Simulation summary

Pca2$_1$ HfO$_2$(210)/P4/mmm TiAl(101) stack
functional: r2SCAN+rVV10
remark: this method missed its lab check
bulk-crystal DC dielectric constant of the film material in the thickness direction: 19.4
bulk ε$_∞$ of the film material along the surface normal: 4.71